A (131)-oriented surface of YNiGe₂ in Cmcm was studied in PET-MAD (on structures that it relaxed, not DFT), where its MLIP activation barrier E_a for H₂ dissociation from the gas phase at MLIP-optimized geometries equals 0.00 eV and its H₂ dissociation barrier from the adsorbed state, with energies and relaxed structures from a machine-learned interatomic potential equals 0.30 eV. ε-Hf₃N₂ was studied in r2SCAN, where its theoretical band gap equals 0.0 eV.